| compound | space group | functional | magnetization M [μB per atom] |
|---|---|---|---|
| MnNi2 | C2/m | r2SCAN | 1.68 |
| MnPt6Sb | P4/mmm | r2SCAN | 0.00 |
| Rb3CaMn2Cl9 | P-3m1 | r²SCAN+U+rVV10 | 0.00 |
| LiPuF4 | I41/a | r2SCAN | 0.00 |
| SrCe2O4 | Pnma | r²SCAN+U | 0.29 |
| Ag3PuI2Cl6 | C2/m | r²SCAN+U | 0.26 |
| Cs3Ce2AcTe6 | C2/m | r²SCAN+rVV10 | 0.00 |
| Rb2BaPuO5 | Immm | r2SCAN | 0.00 |
| Ba12SrCa3 | P4/mmm | r2SCAN | 0.04 |
| Y5Mg4Zr | P4/mmm | r2SCAN | 0.07 |
| AgPbPuO5 | C2/c | r2SCAN | 0.00 |
| Ti3Mn8In | Cm | r2SCAN | 0.00 |
| KMgFe2Cl8 | C2/m | r²SCAN+U+rVV10 | 0.75 |
| TaCoRhCu | Pmmm | r2SCAN | 0.00 |
| Cs2MnFe(CN)6 (cesium manganese ferrocyanide) | Fm-3m | r2SCAN | 0.31 |
| NiRuF5 | C2/c | r²SCAN+U | 0.00 |